| Compound | Symmetry | System | Method | Remark | Result |
|---|---|---|---|---|---|
| orthorhombic Nb3B4 | Immm | - | RPBE | not checked against measurements | ρ₀λ product along a (constant mean free path approximation) 8.84 ×10⁻¹⁶ Ω m²; resistivity–mean free path product for transport along b, constant-λ approximation 10.9 ×10⁻¹⁶ Ω m²; c-axis ρ₀λ figure of merit in the constant-mean-free-path approximation 12.5 ×10⁻¹⁶ Ω m²; ρλ averaged over directions at constant λ 10.5 ×10⁻¹⁶ Ω m² |
| Pd2In | Pnma | - | r2SCAN+SOC | not checked against measurements | ρ₀λ product along a (constant mean free path approximation) 22.9 ×10⁻¹⁶ Ω m²; resistivity–mean free path product for transport along b, constant-λ approximation 11.3 ×10⁻¹⁶ Ω m²; c-axis ρ₀λ figure of merit in the constant-mean-free-path approximation 10.2 ×10⁻¹⁶ Ω m²; ρλ averaged over directions at constant λ 13.0 ×10⁻¹⁶ Ω m² |
| monoclinic Ta2NiSe7 | C2/m | r2SCAN structure, axes b < a < c | PBEsol | without dispersion, so weakly bound layers or chains may lie too far apart | ρ×λ figure of merit (constant mean free path, from the isotropic average of the conductivity tensor) 105 ×10⁻¹⁶ Ω m² |